DFT results

With r2SCAN, we obtain for BaCu<sub>4</sub>As<sub>3</sub> (#123) a bulk modulus of 73 GPa.
Calculations on ScTi<sub>2</sub>O<sub>5</sub> (#15) with r2SCAN yield a shear modulus G of 88 GPa and a Young's modulus (Y) of 229 GPa.